Within PET-OMat-S (machine-learned potential), tetragonal Ba<sub>4</sub>Sr<sub>4</sub>Ca<sub>5</sub> (101) (space group I4/m) (thickness t = 16.5 Å) is found to have an E<sub>surf</sub> of 0.35 J m-2.
An ultrathin sheet of monoclinic Mo<sub>4</sub>S<sub>5</sub>Se<sub>2</sub>Te (space group Pm) (3L) was studied in rVV10, where its electron effective mass equals 0.59 m0.
Within DFT-LDA, orthorhombic AgSn<sub>5</sub> (010) (space group Cmmm) (thickness t = 22.0 Å) is found to have an E<sub>vac</sub> − E<sub>F</sub> of 4.31 eV.
Within GGA-PBEsol, monoclinic FeCoPd<sub>4</sub>Ni<sub>5</sub> (space group Cm) is found to have a net magnetic moment μ of 0.84 Bohr magnetons per atom.